Calculated properties

GW (G₀W₀@r2SCAN) gives a neutral S monovacancy (V$_{S}$) (next to 2 Cd and 2 Zn) in ZnCd$_{2}$S$_{2}$Se [R3, No. 146] (supercell of 48 atoms) a calculated widest gap near the Fermi level of 2.186 eV and a calculated gap between filled and empty levels of 2.186 eV.
HSE06 predicts that a substitutional Hg impurity at the Li site (Hg$_{Li}$) in LiSbF$_{6}$ [R$\bar{3}$, No. 148] (site fraction 1/4) has a calculated widest gap near the Fermi level of 4.305 eV, a calculated gap between filled and empty levels of 0.983 eV, a net spin moment of the cell of 1 μB and a largest spin moment on one atom of 0.531 μB.
HSE06 gives a substitutional Pd impurity at the Sn site (Pd$_{Sn}$) in SnSrO$_{3}$ [Imma, No. 74] (site fraction 1/6) a calculated widest gap near the Fermi level of 3.030 eV and a calculated gap between filled and empty levels of 3.030 eV. As measured, undoped SnSrO3 (Pnma) has a band gap of 4.16 eV.
r²SCAN predicts that a substitutional Al impurity at the Pt site (Al$_{Pt}$) (7-fold site) in Sn$_{5}$Pt$_{5}$Nb$_{4}$ [P1, No. 1] (site fraction 1/10) has a calculated widest gap near the Fermi level of 0.440 eV and a calculated gap between filled and empty levels of 0.056 eV.